DFT results

We ran r2SCAN+rVV10 on monoclinic Hg3 I3 Sb1 (Pm, monoclinic) and found that its calculated density is 7.00 g/cm^3 and its atomization energy per atom is 1.57 eV per atom.